Calculated properties

Q: What does HSE06 (partly with r²SCAN force constants) + T-matrix and Boltzmann transport give for P_i in α-aluminium oxide (space group R-3c) (defect charge -1, concentration 1e20 cm⁻³, carrier-phonon scattering not included) (remark: the same calculation in r2SCAN missed its lab check on dopants that give free carriers; the defect's scattering is probably a little low)?
A: The mean phonon-defect scattering rate (2 THz) is 4.8 ns⁻¹, the mean phonon-defect scattering rate (3 THz) is 40 ns⁻¹, the mean phonon-defect scattering rate (4 THz) is 400 ns⁻¹, the mean phonon-defect scattering rate (6 THz) is 290 ns⁻¹, the mean phonon-defect scattering rate (8 THz) is 250 ns⁻¹ and the mean phonon-defect scattering rate (12 THz) is 270 ns⁻¹.

Task: estimate the HSE06 (partly with r²SCAN force constants) + T-matrix and Boltzmann transport result for Ag on Al's site in wurtzite AlN (space group P63mc) (charge +1, 3 unpaired electrons, no free-carrier scattering, 1e20 defects/cm³) (remark: the same calculation in r2SCAN missed its lab check on dopants that give free carriers; the defect's scattering is probably a little low; leaves out scattering by the defect's spin or reorientation; from a small supercell, whose images affect the defect strongly).
Answer: mean phonon-defect scattering rate (2 THz) 4.1 ns⁻¹, mean phonon-defect scattering rate (3 THz) 230 ns⁻¹, mean phonon-defect scattering rate (4 THz) 180 ns⁻¹, mean phonon-defect scattering rate (6 THz) 64 ns⁻¹, mean phonon-defect scattering rate (8 THz) 110 ns⁻¹ and mean phonon-defect scattering rate (12 THz) 150 ns⁻¹

Task: estimate the PBEsol (partly with r²SCAN force constants) + T-matrix and Boltzmann transport result for As_In in IGZO (space group R3m) (ordered structure, neutral charge state, defect concentration 1×10²⁰ cm⁻³) (remark: the same calculation in r2SCAN missed its lab check; the real, disordered material conducts heat much less well).
Answer: mean phonon-defect scattering rate (0.5 THz) 0.015 ns⁻¹, mean phonon-defect scattering rate (1.5 THz) 9.5 ns⁻¹ and mean phonon-defect scattering rate (2 THz) 36 ns⁻¹

Q: What does PBEsol (partly with r²SCAN force constants) + T-matrix and Boltzmann transport give for Fe_Ga in alpha-gallia (space group R-3c) (defect conc. 1E20/cm3, q = +2, 3 unpaired e⁻, excl. free-carrier scattering) (remark: the same calculation in r2SCAN missed its lab check on dopants that give free carriers; the defect's scattering is probably a little low; leaves out scattering by the defect's spin or reorientation)?
A: The mean phonon-defect scattering rate (1.5 THz) is 1.7 ns⁻¹, the mean phonon-defect scattering rate (2 THz) is 7.0 ns⁻¹, the mean phonon-defect scattering rate (3 THz) is 91 ns⁻¹, the mean phonon-defect scattering rate (4 THz) is 66 ns⁻¹, the mean phonon-defect scattering rate (6 THz) is 90 ns⁻¹ and the mean phonon-defect scattering rate (8 THz) is 110 ns⁻¹.

Task: estimate the HSE06 (partly with r²SCAN force constants) + T-matrix and Boltzmann transport result for Mg_i in baddeleyite-type hafnium dioxide (defect charge +2, concentration 1e20 cm⁻³, carrier-phonon scattering not included) (remark: the same calculation in r2SCAN missed its lab check on dopants that give free carriers; the defect's scattering is probably a little low; the host's anharmonic force constants fit less well than usual).
Answer: mean phonon-defect scattering rate (1.5 THz) 3.1 ns⁻¹, mean phonon-defect scattering rate (2 THz) 12 ns⁻¹, mean phonon-defect scattering rate (3 THz) 68 ns⁻¹, mean phonon-defect scattering rate (4 THz) 82 ns⁻¹, mean phonon-defect scattering rate (6 THz) 120 ns⁻¹ and mean phonon-defect scattering rate (8 THz) 110 ns⁻¹

Task: estimate the HSE06 (partly with r²SCAN force constants) + T-matrix and Boltzmann transport result for Bi on As's site in zinc-blende InAs (space group F-43m) (neutral, 1e20 defects/cm³) (remark: the same calculation in r2SCAN missed its lab check).
Answer: mean phonon-defect scattering rate (0.5 THz) 0.11 ns⁻¹, mean phonon-defect scattering rate (1 THz) 11 ns⁻¹, mean phonon-defect scattering rate (1.5 THz) 46 ns⁻¹ and mean phonon-defect scattering rate (2 THz) 30 ns⁻¹

Q: What does PBEsol (partly with r²SCAN force constants) + T-matrix and Boltzmann transport give for F_i in cubic aluminium arsenide (defect charge -1, concentration 1e20 cm⁻³, carrier-phonon scattering not included) (remark: the same calculation in r2SCAN missed its lab check on dopants that give free carriers; the defect's scattering is probably a little low)?
A: The mean phonon-defect scattering rate (0.5 THz) is 0.027 ns⁻¹, the mean phonon-defect scattering rate (1 THz) is 0.52 ns⁻¹, the mean phonon-defect scattering rate (1.5 THz) is 6.5 ns⁻¹, the mean phonon-defect scattering rate (2 THz) is 32 ns⁻¹, the mean phonon-defect scattering rate (3 THz) is 64 ns⁻¹ and the mean phonon-defect scattering rate (4 THz) is 54 ns⁻¹.

Task: estimate the PBEsol (partly with r²SCAN force constants) + T-matrix and Boltzmann transport result for La_Ga in hexagonal gallium(III) nitride (defect charge +1, spin moment 1 μB, 1×10²⁰ defects per cm³, phonon-electron scattering not included) (remark: the same calculation in r2SCAN missed its lab check on dopants that give free carriers; the defect's scattering is probably a little low; leaves out scattering by the defect's spin or reorientation; rough, as its electronic state depends on the k-points; sensitive to a small gap between the defect's levels).
Answer: mean phonon-defect scattering rate (1 THz) 1.4 ns⁻¹, mean phonon-defect scattering rate (1.5 THz) 85 ns⁻¹, mean phonon-defect scattering rate (2 THz) 160 ns⁻¹, mean phonon-defect scattering rate (3 THz) 66 ns⁻¹, mean phonon-defect scattering rate (4 THz) 55 ns⁻¹ and mean phonon-defect scattering rate (6 THz) 57 ns⁻¹

Task: estimate the PBEsol (partly with r²SCAN force constants) + T-matrix and Boltzmann transport result for Sb_Te in zinc-blende ZnTe (defect charge -1, concentration 1e20 cm⁻³, carrier-phonon scattering not included) (remark: the same calculation in r2SCAN missed its lab check on dopants that give free carriers; the defect's scattering is probably a little low; the change in the bonds probably reaches beyond the atoms calculated).
Answer: mean phonon-defect scattering rate (0.5 THz) 0.0076 ns⁻¹, mean phonon-defect scattering rate (1 THz) 0.47 ns⁻¹, mean phonon-defect scattering rate (1.5 THz) 14 ns⁻¹ and mean phonon-defect scattering rate (2 THz) 6.6 ns⁻¹

Q: What does HSE06 (partly with r²SCAN force constants) + T-matrix and Boltzmann transport give for Fe_i in c-boron nitride (defect charge +1, spin moment 1 μB, 1×10²⁰ defects per cm³, phonon-electron scattering not included) (remark: the same calculation in r2SCAN missed its lab check on dopants that give free carriers; the defect's scattering is probably a little low; leaves out scattering by the defect's spin or reorientation; from a small supercell, whose images affect the defect strongly; rough, as a distortion around the defect is nearly unstable)?
A: The mean phonon-defect scattering rate (3 THz) is 12 ns⁻¹, the mean phonon-defect scattering rate (4 THz) is 460 ns⁻¹, the mean phonon-defect scattering rate (6 THz) is 560 ns⁻¹, the mean phonon-defect scattering rate (8 THz) is 230 ns⁻¹, the mean phonon-defect scattering rate (12 THz) is 300 ns⁻¹ and the mean phonon-defect scattering rate (16 THz) is 200 ns⁻¹.

Q: What does r²SCAN + T-matrix and Boltzmann transport give for W on C's site in 4H-SiC (space group P63mc) (4H polytype, hexagonal (h) C site, charge +3, 1 unpaired electron, W relaxed off the site, like an interstitial beside a vacancy, no free-carrier scattering, 1e20 defects/cm³) (remark: this method missed its lab check on dopants that give free carriers; the defect's scattering is probably a little low; leaves out scattering by the defect's spin or reorientation)?
A: The mean phonon-defect scattering rate (2 THz) is 9.4 ns⁻¹, the mean phonon-defect scattering rate (3 THz) is 100 ns⁻¹, the mean phonon-defect scattering rate (4 THz) is 250 ns⁻¹, the mean phonon-defect scattering rate (6 THz) is 250 ns⁻¹, the mean phonon-defect scattering rate (8 THz) is 240 ns⁻¹ and the mean phonon-defect scattering rate (12 THz) is 210 ns⁻¹.

Q: What does HSE06 (partly with r²SCAN force constants) + T-matrix and Boltzmann transport give for Rh_Ge in zinc-blende Ge0.5Si0.5 (space group F-43m) (modeled as ordered, uncharged defects at 1E20/cm³, 1 unpaired e⁻ each) (remark: the same calculation in r2SCAN missed its lab check; leaves out scattering by the defect's spin or reorientation; rough, as its electronic state depends on the k-points; the real, disordered material conducts heat much less well)?
A: The mean phonon-defect scattering rate (0.5 THz) is 0.88 ns⁻¹, the mean phonon-defect scattering rate (1 THz) is 97 ns⁻¹, the mean phonon-defect scattering rate (1.5 THz) is 140 ns⁻¹, the mean phonon-defect scattering rate (2 THz) is 41 ns⁻¹, the mean phonon-defect scattering rate (3 THz) is 75 ns⁻¹ and the mean phonon-defect scattering rate (4 THz) is 70 ns⁻¹.

Q: What does PBEsol (partly with r²SCAN force constants) + T-matrix and Boltzmann transport give for S_Sb in gallium(III) antimonide-I (defect charge +1, concentration 1e20 cm⁻³, carrier-phonon scattering not included) (remark: the same calculation in r2SCAN missed its lab check on dopants that give free carriers; the defect's scattering is probably a little low; the host's gap nearly or wholly closes in this functional)?
A: The mean phonon-defect scattering rate (0.5 THz) is 0.044 ns⁻¹, the mean phonon-defect scattering rate (1 THz) is 0.88 ns⁻¹, the mean phonon-defect scattering rate (1.5 THz) is 19 ns⁻¹, the mean phonon-defect scattering rate (2 THz) is 46 ns⁻¹ and the mean phonon-defect scattering rate (3 THz) is 17 ns⁻¹.

Q: What does HSE06 (partly with r²SCAN force constants) + T-matrix and Boltzmann transport give for Cu on Mg's site in MgO (space group Fm-3m) (neutral, 1 unpaired electron, 1e20 defects/cm³) (remark: the same calculation in r2SCAN missed its lab check; leaves out scattering by the defect's spin or reorientation; from a small supercell, whose images affect the defect strongly)?
A: The mean phonon-defect scattering rate (2 THz) is 41 ns⁻¹, the mean phonon-defect scattering rate (3 THz) is 290 ns⁻¹, the mean phonon-defect scattering rate (4 THz) is 170 ns⁻¹, the mean phonon-defect scattering rate (6 THz) is 210 ns⁻¹, the mean phonon-defect scattering rate (8 THz) is 59 ns⁻¹ and the mean phonon-defect scattering rate (12 THz) is 59 ns⁻¹.

Q: What does r²SCAN + T-matrix and Boltzmann transport give for B_Se in zinc-blende ZnSe (space group F-43m) (defect conc. 1E20/cm3, q = -1, 2 unpaired e⁻, excl. free-carrier scattering) (remark: this method missed its lab check on dopants that give free carriers; the defect's scattering is probably a little low; leaves out scattering by the defect's spin or reorientation)?
A: The mean phonon-defect scattering rate (0.5 THz) is 0.050 ns⁻¹, the mean phonon-defect scattering rate (1 THz) is 0.89 ns⁻¹, the mean phonon-defect scattering rate (1.5 THz) is 7.6 ns⁻¹, the mean phonon-defect scattering rate (2 THz) is 41 ns⁻¹ and the mean phonon-defect scattering rate (3 THz) is 60 ns⁻¹.